First-principles data

Nb3Ga2 in P4/mbm, neutral Nb vacancy (6-fold site), 30-atom cell / PBEsol / electronic density of states near the Fermi level (within about 0.4 eV) 0.538 states/eV per atom